Calculated properties

Task: estimate the B3LYP-D4/C-PCM result for the first intermediate of Si-Si bond rupture in the silicon model cluster Si(SiH<sub>3</sub>)(OH)<sub>2</sub>-SiH<sub>3</sub> by HF<sub>2</sub>⁻ in water (1 further explicit water, etchant at 1 mol/L, associative path; at this point: adduct).
Answer: Si-Si distance (bond to the leaving group) 2.357 Å, Si-F distance (new bond) 1.784 Å and angle between the new bond and the bond to the leaving group 89 degrees

Q: What does r2SCAN give for a La<sub>Ni</sub> center in cubic trinickel silicide in Pm-3m, no. 221?
A: The Bader charge of La is 0.89 e, the magnetic moment of La is 0 μB, the relaxation volume is 22.8 Å³, the shortest La-Ni distance is 2.59 Å and the shortest La-Si distance is 2.81 Å.

Task: estimate the optB88-vdW on rev-vdW-DF2 geometries result for an ordered monolayer of the thiol C18H38S (R-SH → RS* + ½ H2, R = octadecyl) on bare (0001)-oriented ruthenium surface (molecules packed at 4.54 per nm², 2 to a cell) (remark: this kind of calculation missed its lab check; such changes were mostly too negative; noisy by about 0.05 eV).
Answer: change in work function on coating -1.89 eV

Task: estimate the ωB97X-D3(BJ) result for the gas-phase protolysis Ru(Me-amd)2(CO)2 + HN(CH3)2 → Ru(N(CH3)2)(Me-amd)(CO)2 + HMe-amd (HMe-amd: N,N'-dimethylacetamidine, Me-amd: N,N'-dimethylacetamidinate).
Answer: Ru-N distance (reacting bond in the first reactant) 2.09 Å, Ru-N Mayer bond order (reacting bond in the first reactant) 1.02, Hirshfeld charge on the Ru in the first reactant 0.42 e, H-N distance (reacting bond in the second reactant) 1.01 Å and H-N Mayer bond order (reacting bond in the second reactant) 0.98

Task: estimate the BEEF-vdW on rev-vdW-DF2 geometries result for an ordered monolayer of the carboxylic acid C7H6O2 (R-COOH → RCOO* + H*, R = phenyl, H* on a surface anion) on clean wz-ZnO(10-10) surface (remark: this kind of calculation missed its lab check).
Answer: packing density with the lowest energy per molecule (out of 2.39, 2.98 and 3.98) 2.98 molecules/nm²

Task: estimate the PBEsol on r2SCAN+rVV10 geometries result for perovskite CaTiO3 with 1 Cd for Ca in 8 formula units (stress-free, space group Pm, pseudocubic axes a ≤ b ≤ c) (remark: not checked against measurements).
Answer: mean Born effective charge of Ca along a 2.42 e, mean Born effective charge of Ca along b 2.44 e, mean Born effective charge of Ca along c 2.48 e, mean Born effective charge of Cd along a 2.51 e, mean Born effective charge of Cd along b 2.68 e and mean Born effective charge of Cd along c 2.36 e

Q: What does rev-vdW-DF2 give for SiHCl<sub>3</sub>(ads) → SiCl<sub>3</sub>(ads) + H(ads) on Si-terminated CoSi<sub>2</sub>(111), iPr-dad-precovered at 0.7 nm⁻² (1.49 nm² cell, iPr-dad: 1,4-diisopropyl-1,4-diazabutadiene) (remark: this method missed its lab check on clean surfaces' barriers; DFT didn't follow the whole path)?
A: The activation barrier from the adsorbed reactant is 0.50 eV and the energy of the transition state relative to the gas-phase reactant is -0.01 eV.

Q: What does r2SCAN give for w-ZnO:Cd with Cd at 8.33% of cation sites ((0001) film with ε<sub>xx</sub> = ε<sub>yy</sub> = +1% in the film plane, one Zn<sub>44</sub>Cd<sub>4</sub>O<sub>48</sub> SQS supercell, all dipoles reversed together via the layered hexagonal structure) (remark: not checked against measurements)?
A: The switching barrier is 194.1 meV per formula unit, the energy of the reversed state relative to the start, with the dopants left in place is 0.0 meV per formula unit and the spontaneous polarization (half the charge switched along c) is 78.4 μC/cm².

Q: What does HSE06 on r2SCAN geometries give for an extra Ag atom in OSG (SiCOH) in which one quarter of the bridges are CH<sub>2</sub> (q = +1, cell-to-cell mean) (remark: not checked against measurements; the glass is a bond-switching model)?
A: The barrier to migrate 10 Å from its lowest site is 0.72 eV.

Task: estimate the RPBE on rescaled r2SCAN geometries result for a free-standing 1.13 nm thick (11-20) film of MoP in P-6m2 (7 atomic layers, with 5.6 N atoms/nm² adsorbed in an ordered layer on the top face) (remark: functionals differ widely on its moments).
Answer: largest atomic magnetic moment 0.00 μB

Task: estimate the PBEsol on r2SCAN geometries result for interstitial La in amorphous TiSi (initially placed in the largest voids and relaxed, averaged over sites) (remark: not checked against measurements; a learned potential made the glass).
Answer: solution energy (against bulk La) 0.90 eV

Q: What does PBEsol on r2SCAN+rVV10 geometries give for a shorted capacitor of polar (Pca21) Hf0.5Zr0.5O2 (001) between W(110) electrodes (8 cation planes thick, ordered alloy, bcc W strained to fit the film, abrupt single-domain model, polarization counted from cubic fluorite, with 1/2 O removed and 1/2 F added for each outermost cation at its top interface, polarized toward the top interface) (remark: not checked against measurements)?
A: The shift of the top interface's electron barrier from the stoichiometric interface's is -0.12 eV.

Q: What does optB86b-vdW on r2SCAN geometries give for Rh migration by the vacancy mechanism in HfN in Fm-3m (on N's site, paired with a vacancy of N) (remark: not checked against measurements)?
A: The solute-vacancy binding energy (positive if they attract) is 0.03 eV.

Task: estimate the harmonic transition-state theory on optB88-vdW//rev-vdW-DF2 result for the reaction Ni(CH2CHCH2)(Cp)* → Ni(cyclo[CCHCHCHCH])(CH2CHCH2)* + H* on Ni/Si-terminated NiSi(111) precovered with 1.9 (Cp) per nm² (surface cell area 1.54 nm²) (remark: the same calculation in rev-vdW-DF2 missed its lab check on clean surfaces' barriers; may be too fast, as any rise to the separated fragments isn't counted).
Answer: log10 of the forward rate constant in s⁻¹ (200 °C) 1.3, log10 of the forward rate constant in s⁻¹ (300 °C) 3.5, log10 of the forward rate constant in s⁻¹ (400 °C) 5.0 and log10 of the reaction probability per collision from the gas (300 °C, if the layer doesn't block it) 0.0

Task: estimate the r2SCAN on HSE06 geometries result for N on P's site next to a vacancy of P in zinc-blende InP in F-43m (charge 0, spin 1/2, about C1 symmetry, nucleus: In with 3 P at 2.58 to 2.66 Å and 1 In at 3.24 Å, 4.24 Å from the atom with the most spin) (remark: this charge is never the stable one; the isotropic part lacks core polarization; in a test radical the isotropic part was over 25% off the all-electron value).
Answer: isotropic ¹¹⁵In hyperfine coupling a 858 MHz and axial ¹¹⁵In hyperfine coupling b (A∥ = a + 2b) 22.9 MHz

Q: What does r2SCAN+rVV10 give for the reaction B(CH3)3(g) → B(CH3)2* + CH3* (dissociative adsorption) at the two atoms of one dimer (bare Si and bare Si) on otherwise Cl-terminated Si(001)-(2×1) (2.36 nm² supercell) (remark: this method missed its lab check on barriers)?
A: The activation barrier (from the adsorbed state) is 0.09 eV, the transition-state energy (relative to the separated reactants) is -0.28 eV, the reverse barrier is 2.01 eV and the overall barrier (largest rise from any state to a later one) is 0.09 eV.

Task: estimate the r2SCAN+rVV10 result for the band of the Ir-O stretch of O bonded to Ir and Mo (2 modes per cell) at the reacting site after the step MoO2Cl2 → MoO2Cl* + Cl* on Ir(111) with no preadsorbed species (cell area 1.0 nm²) (remark: the product may have lower forms).
Answer: mean length of the stretching bonds 2.120 Å and Cartesian force constant between the bond's two atoms (along the bond) 5.6 eV/Å²

Q: What does PBEsol on r2SCAN geometries give for the recoil ejection of F from the surface of reconstructed a-InGaZnO<sub>4</sub> surface with OH, further modified with 0.9 HF per nm² (outward normal impulse on the fluorine atom, bound to 1 surface gallium atom and recessed 0.22 Å from the highest atom, 1.16 nm² simulation cell at 0 K) (remark: not checked against measurements; a learned potential made the glass)?
A: The frozen-atom removal energy (to take neutral F far away with every atom frozen) is 5.82 eV.

Q: What does r2SCAN+rVV10 give for the band of the up-and-down vibration of H bonded to three Rh (one mode per cell) at the reacting site before the step NMe2* + H* → HNMe2 (earlier: HNMe2 dissociates at a bond to H) on bare Rh(111) (1.0 nm² cell) (remark: such values missed their lab check in r2SCAN+rVV10)?
A: The harmonic wavenumber is 1129 cm-1 and the harmonic wavenumber with D in place of H is 799 cm-1.

Task: estimate the r2SCAN+rVV10 result for polar orthorhombic (Pca21) Hf0.5Zr0.5O2 ((011) film at +3% biaxial strain, one quasi-random Hf16Zr16O64 cell, uniform polarization reversal through the tetragonal structure) (remark: the tetragonal structure is distorted).
Answer: volume per cation site (at the transition state) 34.95 Å³ and theoretical band gap (at the transition state) 4.94 eV

Task: estimate the rev-vdW-DF2 result for solid Os(C7H10)(C6H6) (C7H10 has SMILES CC1=CCCC=C1) (molecular crystal, space group P212121, 4 formula units per primitive cell, hypothetical packing copied from the Ru analogue).
Answer: lowest optical phonon wavenumber at Γ 20 cm-1

Task: estimate the PBE0-D3(BJ)/SMD//B3LYP-D4 result for HF-mediated In–P bond scission in the InP model cluster In(OH)<sub>2</sub>(H<sub>2</sub>O)-PH<sub>2</sub> in water (6 extra explicit H2O, [etchant] = 1 M, incoming ligand coordinates to the metal first) (remark: this method missed its lab check; no saddle was found, so a constrained structure stands in for it; includes the metal's uptake of water; the metal may hold too few waters).
Answer: Gibbs energy of the third transition state relative to the separated reactants (In-P breaks, 25 °C) 9.6 kJ/mol

Task: estimate the optB88-vdW//rev-vdW-DF2 result for the reaction HCO* → CH* + O* on Si-terminated HfSi(210) (axes b < c < a) (remark: not checked against measurements).
Answer: reaction energy (each species adsorbed separately) -1.65 eV

Q: What does ωB97M-V//r2SCAN+rVV10 give for the ligand transfer F* + HI → I* + HF, which hands I to a top Al atom (originally bonded to 2 O and 2 F) on fluorinated α-Al<sub>2</sub>O<sub>3</sub> (0001) surface with an F coverage of 10.2 nm⁻² (1.37 nm² surface cell) (remark: r2SCAN+rVV10 missed its lab check on barriers; a lower path may exist; a more strongly bound state lies off this path; the starting site has a lower form)?
A: The overall barrier (largest rise from any state to a later one, desorption included) is 0.58 eV.